Ba2BiTaO6 (P4/mmm, No. 123) was studied in DFT (PBEsol), where its density equals 8.086 g/cm³, its mean distance to the nearest neighbour equals 2.245 Å, its lattice constant a equals 4.267 Å, its lattice constant c equals 8.579 Å and its mean distance from the Ba site to its 12 nearest neighbours equals 3.026 Å.
seifertite (SiO2) (Pbcn, No. 60) was studied in hybrid DFT (HSE06), where its computed band gap equals 7.8 eV. As measured, SiO2 (phase not stated) has a band gap of 9.0 eV (indirect).